Calculations on a Si–Zn defect pair (Si_{Al}–Zn_{Al}) in wurtzite aluminum nitride (charge +1, spin 1/2, about C1 symmetry, nucleus: Al with 4 N at 1.87 to 1.91 Å, 1.91 Å from the atom with the most spin) with r2SCAN on HSE06 geometries (remark: the isotropic part lacks core polarization) yield a ²⁷Al isotropic hyperfine coupling constant of -20.8 MHz and a ²⁷Al dipolar hyperfine coupling b (A∥ = a_iso + 2b) of 0.59 MHz. With r2SCAN on HSE06 geometries, we obtain for a Ga–Y defect pair (Ga_{Al}–Y_{Al}) in α-alumina (charge +1, spin 1/2, about C1 symmetry, nucleus: Al with 6 O at 1.80 to 2.02 Å, 2.0 Å from the atom with the most spin) (remark: the isotropic part lacks core polarization) a ²⁷Al isotropic hyperfine coupling constant of -10.5 MHz and a ²⁷Al dipolar hyperfine coupling b (A∥ = a_iso + 2b) of 0.55 MHz.